Simulation summary

Formula, Space group, Case, Theory, Remark, Result
SrInB2O6, "R-3, no. 148", "germanium-for-boron substitution, sublattice concentration 1/8", hybrid DFT (HSE06), -, DOS near EF (about ±0.4 eV) 0.308 states/eV per atom
FeCo9, "P-6m2, no. 187", -, AM05, -, DOS near EF (about ±0.4 eV) 1.136 states/eV per atom; spin polarization around the Fermi energy -35.01 %; highest spin moment of any atom 2.200 μB
Mg3Sc2Au2Zn, "P-4m2, no. 115", -, DFT-PBEsol, -, DOS near EF (about ±0.4 eV) 0.493 states/eV per atom
Hf8C3As2N3, P-3m1, "O substituting for N (site 1 of 2), 11.1% O", BEEF-vdW, -, DOS near EF (about ±0.4 eV) 0.234 states/eV per atom
LaPt2Zn2, "I4/mmm, no. 139", -, r2SCAN+D3(BJ)-ATM, -, DOS near EF (about ±0.4 eV) 0.423 states/eV per atom
Pt2Si3, P63/mmc, "Bi substituting for Si (6-fold site), 4.17% Bi", DFT (r2SCAN), -, DOS near EF (about ±0.4 eV) 0.289 states/eV per atom
CoPtNi3Al3, "Pm, no. 6", "neutral aluminum-on-nickel antisite defect (site 2 of 3), calculated in a cell of 24 atoms", OFR2, -, DOS near EF (about ±0.4 eV) 0.537 states/eV per atom
C15 ZrMo2, -, "hafnium-for-zirconium substitution, sublattice concentration 1/8", DFT (r2SCAN), -, DOS near EF (about ±0.4 eV) 0.568 states/eV per atom
IrCuAl2, "Cmme, no. 67", -, optB88-vdW, -, DOS near EF (about ±0.4 eV) 0.089 states/eV per atom
SrPt4B, "P6/mmm, no. 191", "neutral platinum-site vacancy (13-fold site), calculated in a cell of 36 atoms", BLYP, -, DOS near EF (about ±0.4 eV) 0.459 states/eV per atom
RhPt9Ni2, P4/mmm, "Mn substituting for Ni, 1 in 8", MS1, -, DOS near EF (about ±0.4 eV) 1.138 states/eV per atom; spin polarization around the Fermi energy -13.74 %; total magnetization of the cell 20.68 μB; highest spin moment of any atom 3.981 μB
GaAlAsSb, Pmm2, "neutral Sb vacancy (next to 2 Al and 4 Ga), 24-atom cell", DFT (r2SCAN), -, DOS near EF (about ±0.4 eV) 0.369 states/eV per atom
Ru8PbB9, "R3m, no. 160", far configuration, vdW-DF3-opt1, -, DOS near EF (about ±0.4 eV) 0.321 states/eV per atom
BaAu4Bi, "F-43m, no. 216", "gallium-for-gold substitution, sublattice concentration 1/16", DFT (r2SCAN), -, DOS near EF (about ±0.4 eV) 0.265 states/eV per atom
Nb3Mo3PtAl, "R3, no. 146", "neutral platinum-site vacancy, calculated in a cell of 32 atoms", DFT (r2SCAN), -, DOS near EF (about ±0.4 eV) 0.946 states/eV per atom
Hf3Ti2Ge3, "P63/mcm, no. 193", -, DFT-PBEsol, -, DOS near EF (about ±0.4 eV) 0.555 states/eV per atom
LiUN2, "I41/amd, no. 141", "boron-for-nitrogen substitution, sublattice concentration 1/16", DFT (r2SCAN), -, DOS near EF (about ±0.4 eV) 0.422 states/eV per atom; spin polarization around the Fermi energy 67.07 %; total magnetization of the cell 6 μB; highest spin moment of any atom 1.065 μB
Si6GeSn5, "Cm, no. 8", "neutral silicon-site vacancy (site 4 of 6), calculated in a cell of 36 atoms", DFT (r2SCAN), -, DOS near EF (about ±0.4 eV) 0.182 states/eV per atom
NbW3Al2N6, P1, -, DFT-PBEsol, doubtful: it relaxed to a cell whose proportions differ from the given one's by over 8%, DOS near EF (about ±0.4 eV) 0.407 states/eV per atom
Sc5SiTe5, "P-1, no. 2", "neutral scandium-on-tellurium antisite defect (site 1 of 3), calculated in a cell of 33 atoms", DFT-PBEsol, -, DOS near EF (about ±0.4 eV) 0.471 states/eV per atom
NbMo3S4Se4, "P-6m2, no. 187", -, rVV10, -, DOS near EF (about ±0.4 eV) 0.241 states/eV per atom
Ag2Zn3Al2, "C2/m, no. 12", "gallium-for-aluminum substitution, sublattice concentration 1/8", r2SCAN+D4, -, DOS near EF (about ±0.4 eV) 0.295 states/eV per atom
AuAsTe, "Pca21, no. 29", "neutral gold-on-arsenic antisite defect, calculated in a cell of 24 atoms", rVV10, -, DOS near EF (about ±0.4 eV) 0.315 states/eV per atom
Nb2F5, "Im-3m, no. 229", "neutral interstitial niobium, calculated in a cell of 42 atoms", hybrid DFT (HSE06), "doubtful: the average over energy may be far from the value at the Fermi level itself, and can even change the other way", DOS near EF (about ±0.4 eV) 0.086 states/eV per atom
Pt4Cu3, "R3, no. 146", -, BEEF-vdW, -, DOS near EF (about ±0.4 eV) 0.782 states/eV per atom
Pd6Cu5Ge, Cmmm, -, BEEF-vdW, -, DOS near EF (about ±0.4 eV) 0.275 states/eV per atom
Zr5Te6, "P-3m1, no. 164", "magnesium-for-zirconium substitution (site 1 of 4), sublattice concentration 1/15", HISS, -, DOS near EF (about ±0.4 eV) 0.441 states/eV per atom
V5Pt4Pd, "P4/mmm, no. 123", -, hybrid DFT (HSE06), -, DOS near EF (about ±0.4 eV) 0.437 states/eV per atom
CaMgLa2, P4mm, "neutral Ca-on-Mg antisite, 32-atom cell", hybrid DFT (HSE06), -, DOS near EF (about ±0.4 eV) 0.940 states/eV per atom
SrMgAu5, "I-4m2, no. 119", "cadmium-for-magnesium substitution, sublattice concentration 1/4", hybrid DFT (HSE06), -, DOS near EF (about ±0.4 eV) 0.284 states/eV per atom
AuAl, "P63/mcm, no. 193", -, r2SCAN+SOC, -, DOS near EF (about ±0.4 eV) 0.196 states/eV per atom
NbSi3C4, Pm, -, DFT (LDA), -, DOS near EF (about ±0.4 eV) 0.219 states/eV per atom